WMoO6 in P3; r²SCAN+U; formation energy: -2.04 eV per atom